First-principles data

Sr(C5Me5)2 adsorbed on α-cristobalite SiO2(101) with 4.9 single silanols per nm², non-dissociative adsorption, θ = 0.61 nm⁻² by r2SCAN+rVV10 (remark: at best metastable, as a reacted form is lower in r2SCAN+rVV10) -> min. d(Sr–O), adsorbate Sr to surface O 2.79 Å, largest Δd(Sr-C) on adsorption 0.308 Å, largest change in C–C bond distance upon adsorption -0.012 Å